Simulation summary

According to r²SCAN+D3(BJ), HfTiSe₆ [No. 6] (at the lattice parameters of HfTiS₆) has a lowest zone-center optical phonon frequency (negative if imaginary) of 58.94 cm-1.
According to PET-OMat-S (machine-learned potential), SrCoO6Br [P312] has a lowest zone-center optical phonon frequency (negative if imaginary) of 114.4 cm-1.
At the DFT-PBEsol level, In₂PBi [No. 122] (at the lattice parameters of In₂AsBi) shows a lowest zone-center optical phonon frequency (negative if imaginary) of 36.59 cm-1.
According to DFT-PBEsol, AgLaZnIn2 [I4mm] has a lowest zone-center optical phonon frequency (negative if imaginary) of 68.43 cm-1, a phonon-limited basal-plane resistivity at 300 K of 19.82 μΩ cm, a c-axis electron-phonon resistivity at 300 K of 32.95 μΩ cm, a λ of 0.460 and an electronic mean free path ℓ at 300 K of 6.653 nm.